Simulation summary

| crystal | space group | system | method | AMSET-calculated electron mobility μe at 300 K [cm² V⁻¹ s⁻¹] | n-type Seebeck coefficient S (10¹⁹ cm⁻³, 300 K, AMSET) [μV K⁻¹] |
|---|---|---|---|---|---|
| LaTiSbO6 | P312, trigonal | temperature: 300, carriers: electrons, doping: 19 | AMSET in r2SCAN with spin-orbit coupling | 12 | -268 |